Calculated properties

transition-state theory on rev-vdW-DF2//r2SCAN+rVV10 run on methylated amorphous SiO2 as a model for SiOCH, with 2.8 Si–CH3 nm⁻² and 1.4 OH nm⁻², reaction OH* + Hacac → acac* + H2O (Hacac = acetylacetone (enol)), 1.45 nm² supercell, gas pressure 10 Pa (remark: this method missed its lab check on sticking probabilities; a higher saddle may lie on the way; a lower path may exist; one patch of a glass that a learned potential made; the slab may have a lower form) finished: log10 of the net rate per site in s⁻¹ at 150 °C, ignoring competing reactions = -9.2, log10 of the net rate per site in s⁻¹ at 250 °C, ignoring competing reactions = -7.7, log10 of the net rate per site in s⁻¹ at 350 °C, ignoring competing reactions = -6.7, log10 of the net rate per site in s⁻¹ at 450 °C, ignoring competing reactions = -5.9